formula	symmetry	case	method	result	experiment
rhombohedral ordered AlP0.5As0.5	#160	-	RPBE	elastic stiffness coefficient c13 34.27 GPa; elastic stiffness coefficient c33 144.1 GPa; elastic stiffness coefficient c44 38.01 GPa	-
trigonal HfTe2	#164	-	rev-vdW-DF2	elastic stiffness coefficient c13 11.48 GPa; elastic stiffness coefficient c33 34.27 GPa; elastic stiffness coefficient c44 12.67 GPa	-
GaAlSb2	P-4m2	-	WC	elastic stiffness coefficient c13 39.84 GPa; elastic stiffness coefficient c33 81.37 GPa; elastic stiffness coefficient c44 37.96 GPa; ν_VRH 0.265; theoretical Vickers hardness (Hv, empirical model) 4.538 GPa; polycrystalline longitudinal sound velocity 4.379 km/s	Al0.5Ga0.5Sb (alloy, F-43m): Knoop hardness 335 kgf/mm², or 3.29 GPa (polycrystal)
tetragonal Al2CuNi	#123	-	r2SCAN	elastic stiffness coefficient c13 133.8 GPa; elastic stiffness coefficient c33 192.0 GPa; elastic stiffness coefficient c44 125.7 GPa; ν_VRH 0.291; polycrystalline longitudinal sound velocity 6.566 km/s; transverse sound velocity vt of the polycrystalline aggregate 3.563 km/s	-
trigonal AlAgTe2	#164	-	PBE	elastic stiffness coefficient c13 38.93 GPa; elastic stiffness coefficient c33 82.89 GPa; elastic stiffness coefficient c44 5.67 GPa; ν_VRH 0.405; polycrystalline longitudinal sound velocity 3.264 km/s; transverse sound velocity vt of the polycrystalline aggregate 1.305 km/s	-
tetragonal ordered AlAs0.5Sb0.5	#115	-	PBE	elastic stiffness coefficient c13 41.82 GPa; elastic stiffness coefficient c33 86.30 GPa; elastic stiffness coefficient c44 41.57 GPa; ν_VRH 0.257; theoretical Vickers hardness (Hv, empirical model) 5.009 GPa; polycrystalline longitudinal sound velocity 5.108 km/s	-
rhombohedral ordered CuBr0.5I0.5	#160	-	GFN1-xTB (tight binding)	elastic stiffness coefficient c13 36.72 GPa; elastic stiffness coefficient c33 76.75 GPa; elastic stiffness coefficient c44 12.28 GPa	-
trigonal Zn2HgCdS4	#156	-	r2SCAN	elastic stiffness coefficient c13 46.13 GPa; elastic stiffness coefficient c33 128.0 GPa; elastic stiffness coefficient c44 19.08 GPa; ν_VRH 0.346; polycrystalline longitudinal sound velocity 4.272 km/s; transverse sound velocity vt of the polycrystalline aggregate 2.072 km/s	-
tetragonal GeSe2	#122	-	PBE	elastic stiffness coefficient c13 14.83 GPa; elastic stiffness coefficient c33 29.50 GPa; elastic stiffness coefficient c44 15.61 GPa; ν_VRH 0.223; polycrystalline longitudinal sound velocity 2.578 km/s; transverse sound velocity vt of the polycrystalline aggregate 1.540 km/s	-
tetragonal Al2GaSb3	#119	-	PBE	elastic stiffness coefficient c13 33.36 GPa; elastic stiffness coefficient c33 74.86 GPa; elastic stiffness coefficient c44 36.75 GPa; ν_VRH 0.242; theoretical Vickers hardness (Hv, empirical model) 4.446 GPa; polycrystalline longitudinal sound velocity 4.421 km/s	-
trigonal SnSeTe	#156	at the lattice parameters of PtSeTe	rev-vdW-DF2	elastic stiffness coefficient c13 121.4 GPa; elastic stiffness coefficient c33 139.5 GPa; elastic stiffness coefficient c44 36.02 GPa; ν_VRH 0.430	-
trigonal AlGaBAs3	#156	-	LDA	elastic stiffness coefficient c13 46.34 GPa; elastic stiffness coefficient c33 207.7 GPa; elastic stiffness coefficient c44 45.07 GPa; ν_VRH 0.253; theoretical Vickers hardness (Hv, empirical model) 7.848 GPa; polycrystalline longitudinal sound velocity 5.743 km/s	-